Calculated properties

| formula | symmetry | case | method | remark | net Bader charge on N in the ground state [e] | Bader charge difference Δq of N (defective minus pristine crystal) [e] |
|---|---|---|---|---|---|---|
| wurtzite AlN | P63mc | Ge on Al's site next to a vacancy of N, charge 0, atom: N with 3 Al at 1.88 to 1.89 Å and 1 Ge at 1.97 Å, 2.0 Å from the defect | r2SCAN | the vacancy's electrons may be shared out unevenly | -2.18 | 0.23 |